Computed values

r2SCAN+rVV10 gives a neutral v_Mg center in Mg3Se2S (space group #119) (Mg-rich limit) a ΔEf of 5.77 eV.